First-principles data

With r²SCAN ΔSCF, we obtain for an O atom (neighbours Ga at 1.86 Å (which has 4 O), Ga at 1.95 Å (4 O), In at 2.05 Å (5 O)) in low-density non-crystalline InGaZnO4 (mass density 4.75 g/cm³) (pristine structure from quench run 1) (remark: not checked against measurements; a learned potential made the glass) an O 1s chemical shift in binding energy, referenced to the average of all O sites in the defect-free film of 0.62 eV.